| Crystal | Symmetry | Case | Functional | Remark | Result |
|---|---|---|---|---|---|
| SrZrO3 | Pnma | P substituting for O (site 2 of 2), 1 in 24 | MGGAC | - | net spin magnetization integrated over the cell 1.003 μB; max. atomic spin moment m_s 0.344 μB |
| Bi2 Mg1 O6 | P4₂/mnm | Re_Bi defect, 1 out of 8 | PBEsol | - | energy of substitution -3.85 eV |
| Al1 In1 Te3 | P2₁/c | - | PBEsol | - | minimum optical phonon frequency ω_min at the Γ point (imaginary modes negative) 23.83 cm^-1 |
| Nb2W2CN3 | P3m1 | - | AM05 | - | N(E) within ~0.4 eV of E_F 0.273 states/eV per atom |
| Hf1 Mo1 N6 Ti4 | C2/m | - | r2SCAN | - | lattice parameter a 10.09 Å; b-axis length 3.031 Å; lattice constant c 8.650 Å; D_calc 7.621 g/cm^3; average nearest-neighbor distance ⟨d_NN⟩ 2.096 Å; conventional unit cell angle β 115.0 deg |
| Ag5 Au1 Mn2 Pd3 | Cm | - | PET-OMat-S (machine-learned potential) | - | G_H 38.38 GPa; E_Hill 103.2 GPa; Γ-point frequency of the computational cell's topmost phonon branch 178.0 cm^-1; ΔE_mix vs. C2/m Mn₂Pd₃Au₆ and C2/m Mn₂Pd₃Ag₆ -2.932 meV/atom; VRH Poisson's ratio 0.344; polycrystalline P-wave velocity 3.899 km/s |
| Al1 As3 In5 Sb3 | Pm | V_In× defect (site 1 of 5), 24-atom host supercell, chemical potentials taken from the elemental phases | rMS-RPBEl | doubtful: it includes the strain energy of another functional's geometry | energy of formation 2.37 eV |
| Bi1 C2 Hf4 Sn1 | P6̄m2 | Oᵢ× defect, simulation box of 32 atoms | r2SCAN | - | N(E) within ~0.4 eV of E_F 0.347 states/eV per atom |
| B20 PtAl | P2₁3 | - | WC | - | N(E) within ~0.4 eV of E_F 0.200 states/eV per atom |
| Mg1 P1 Se3 | R3̄ | ultrathin sheet, layer count 3 | MVS | - | E_vac − E_CBM 3.75 eV |
| Ni7 Ti1 | Fm3̄m | - | SCAN+rVV10 | - | N(E) within ~0.4 eV of E_F 0.896 states/eV per atom; spin polarization near E_F -63.00 %; max. atomic spin moment m_s 0.985 μB |
| Mg2 Pt1 Sr1 | R3m | (112̄0) surface, 13.8 Å thin film | HISS | doubtful | N(E) within ~0.2 eV of E_F 0.456 states/eV per atom |
| Sb1 Sc2 Se1 | Pmmn | - | PET-MAD-S 1.6 (machine-learned potential) | - | G_H 44.41 GPa; E_Hill 111.7 GPa; VRH Poisson's ratio 0.257; polycrystalline P-wave velocity 5.137 km/s; speed of sound (shear waves, polycrystal) 2.938 km/s; Debye temperature from elastic constants 339.5 K |
| Ti6MoCu | I4/mmm | (100) surface, 8.6 Å film | PBEsol | - | surface energy σ 1.96 J/m2 |
| Ag1 Pt4 | - | film with its surfaces parallel to the (101) planes, approximately 10 Å thick, {531} in cubic notation, with rhodium replacing the outermost platinum | BEEF-vdW | doubtful | max. atomic spin moment m_s 0.681 μB |
| Sc5SbBi4 | Immm | - | r2SCAN | - | lattice parameter a 4.229 Å; b-axis length 5.985 Å; lattice constant c 21.18 Å |
| post-perovskite calcium ruthenium trioxide | - | - | PBEsol+DMFT | - | largest paramagnetic-state d-shell local moment at long times 1.548 μB; largest instantaneous d-shell magnetic moment 1.982 μB |
| As1 O6 Pt1 Tl1 | P312 | (112̄0) surface, 10.2 Å thin film | LDA | - | computed direct band gap 0.175 eV |
| Fe5Sn | P-3m1 | (10-10) surface, 10.6 Å film | HSE06 | - | WF 3.64 eV |
| Nb1 O9 Sr3 Ta1 Zn1 | P3m1 | - | HSEsol | doubtful: it includes the strain energy of another functional's geometry | ΔE_mix vs. P3̄m1 Sr₃ZnTa₂O₉ and P3̄m1 Sr₃ZnNb₂O₉ -0.092 meV/atom |
| ordered Hf₀.₆Ti₀.₄Se₁.₆Te₀.₄ | Cm | - | rev-vdW-DF2 | doubtful: it includes the strain energy of another functional's geometry | formation enthalpy -1.20 eV atom⁻¹ |
| Sc3PdAg2 | P4/mmm | (110) surface, 9.4 Å film | PET-OMat-S (machine-learned potential) | - | surface energy σ 1.02 J/m2 |
| P2 Sc1 Zr1 | R3̄m | Hf_Zr defect, 1 out of 7 | r2SCAN+SOC | doubtful: it includes the strain energy of another functional's geometry | energy of substitution 0.23 eV |
| Ba3 Cl2 Si1 | Immm | (100) surface, 11.7 Å thin film | mBEEF | - | WF 2.35 eV |